First-principles data

| formula | space group | system | functional | remark | result | lab value |
|---|---|---|---|---|---|---|
| AgKO | I4/mmm | +1.5% [110]/[001] shear strain | PBEsol | doubtful | hole mass (harmonic mean over directions) 3.019 m_e | - |
| GeSi7 | Pmm2 | +3% [100]/[010] shear strain | HSE06 | - | theoretical band gap 0.9 eV | - |
| PdCo3Ge2Si2 | Pm | - | PBEsol | - | formation energy -0.5 eV per atom | - |
| zinc-blende InP | F-43m | biaxial ε∥ = -1.2%, (001) plane | r2SCAN0 | - | theoretical band gap 2.4 eV | unstrained InP (zincblende, F-43m): band gap 1.34 eV (298 K, direct) |
| TiWV2O8 | Pm | at the lattice parameters of Nb2WTiO8 | LDA | - | density of states within about 0.4 eV of the Fermi level 0.386 states/eV per atom; spin polarisation near the Fermi level 60.22 %; largest spin moment on one atom 1.642 μB | - |
| ZrGe | Fm-3m | - | PBE | - | density of states within about 0.2 eV of the Fermi level 0.247 states/eV per atom; mean Fermi velocity 4.702 10⁵ m/s; shear modulus (Hill average) 46.48 GPa; Young's modulus (Hill average) 122.2 GPa; elastic constant C11 259.8 GPa; elastic constant C12 35.11 GPa | - |
| Sn2Ag2Li2Sb3As | Fmm2 | - | PBE | - | longest distance from Li to its first shell of neighbours 3.384 Å | - |
| NiFe | Pm-3m | - | PET-OMat-S (machine-learned potential) | - | energy relative to the CuPt type structure 87.57 meV/atom | - |
| Pd2Co2SiGe | P3m1 | at the lattice parameters of Co2Ni2SiGe | PBEsol | - | density of states within about 0.2 eV of the Fermi level 0.596 states/eV per atom | - |
| Au5HI4 | I4/mmm | - | PBE+D3(BJ) | - | formation energy 0.0 eV per atom | - |
| BeLiAs | P6_3/mmc | - | PBEsol+D3 | - | hole mass (harmonic mean over directions) 0.355 m_e | - |
| WVO5 | I4mm | at the lattice parameters of HfWO5 | PBE | - | density of states within about 0.2 eV of the Fermi level 0.370 states/eV per atom; spin polarisation near the Fermi level 90.44 %; largest spin moment on one atom 0.936 μB | - |
| stannite ZnCu2SiSe4 | - | - | PBEsol0 | - | theoretical smallest direct gap 2.300 eV | ZnCu2SiSe4 (wurtz-stannite, Pmn21): smallest direct gap 2.35 eV (300 K) |
| MnCoB | Pnma | on the lattice of MnCoP | LDA | - | net magnetic moment 1.2 μB per atom | - |
| VYAs2 | P4/mmm | biaxial ε∥ = +3%, (001) plane | PBEsol | - | net magnetic moment 0.0 μB per atom | - |
| Ga3In3N4As2 | P3m1 | (10-10)-plane biaxial strain: +1%, cell clamped out of plane | PBE | - | density of states within about 0.4 eV of the Fermi level 0.085 states/eV per atom; energy relative to the unstrained cell 2.326 meV/atom; mean in-plane stress, positive in tension 2.133 GPa | - |
| Nb2Cr2C3Si | P3m1 | - | LDA | - | volume 11 Å³ per atom | - |
| Pt3IrAl4 | R3 | +1% uniaxial strain along [0001] | revPBE | - | density of states within about 0.2 eV of the Fermi level 0.459 states/eV per atom | - |
| VPbGe2 | P3m1 | - | PBEsol | doubtful: it includes the strain energy of another functional's geometry | formation energy 0.2 eV per atom | - |
| Zr4CuLiSb6 | I-42m | uniaxial strain ∥ [110]: -1% | vdW-DF-cx | - | density of states within about 0.4 eV of the Fermi level 0.553 states/eV per atom; uniaxial stress, positive in tension -0.721 GPa | - |
| AlLuO3 | C2/m | - | PBE | - | theoretical band gap 4.5 eV | - |
| SiC | P3m1 | - | PBE | - | formation energy -0.3 eV per atom | SiC (phase not stated): formation enthalpy -62.76 kJ/mol (298 K) |
| AlScGa2O6 | R3 | ordered, space group R3, 12% unlike pairs | PBEsol | - | density 5.165 g/cm³; mean distance to the nearest neighbour 1.923 Å; lattice constant a 5.018 Å; lattice constant c 27.19 Å | - |
| Sn2Sb2Te5 | P1 | - | PBEsol | - | volume 32 Å³ per atom | - |